Q: What does r2SCAN's bands fitted to HSE06's (with spin-orbit coupling) give for trigonal Bi<sub>2</sub>In<sub>4</sub>Se<sub>9</sub> (space group #165)?
A: The E<sub>g</sub> of the adopted band structure in HSE06 with spin-orbit interaction is 1.03 eV.

Q: What does r2SCAN give for Fe3Ir (space group Fm-3m)?
A: The median-to-maximum ratio of the plasma frequencies along the three principal axes is 1, the flat-surface solar absorptance is 38 %, the luminous transmittance in daylight (10 nm film) is 21 %, the plasmonic figure of merit −ε′/ε″ at 532 nm is 0.186, the optical reflectance for 532 nm light is 57 % and the 532 nm reflectivity contrast between light polarizations is 0 points.

Q: What does AMSET without the carriers' screening of phonons (r2SCAN's bands fitted to HSE06's, with spin-orbit coupling) give for Cu₂MgSiTe₄ (space group I4̄2m)?
A: The AMSET-calculated mobility at 600 K for an electron concentration of 10¹⁹ cm⁻³ is 57 cm2/V·s.

Task: estimate the r2SCAN result for cubic PuGe<sub>3</sub> (space group #221).
Answer: E<sub>f</sub> -0.39 eV/atom

Q: What does r2SCAN+U+rVV10 give for monoclinic Sr<sub>3</sub>CoSb<sub>2</sub>O<sub>9</sub> (space group #12)?
A: The D<sub>calc</sub> is 6.19 g/cm³ and the ΔE vs. competing phases is -23 meV atom⁻¹.

Task: estimate the r2SCAN+rVV10 result for tetragonal Rh<sub>4</sub>In<sub>3</sub>Ga (space group #123).
Answer: modulus of rigidity 74 GPa and E-modulus 196 GPa

Q: What does r2SCAN+U give for tetragonal LiYNiF<sub>6</sub> (space group #102)?
A: The bulk modulus B<sub>0</sub> is 70 GPa.

Task: estimate the HSE06 with spin-orbit coupling result for Ga2GeTe (space group I-42d).
Answer: computed band gap E<sub>g</sub> 0.93 eV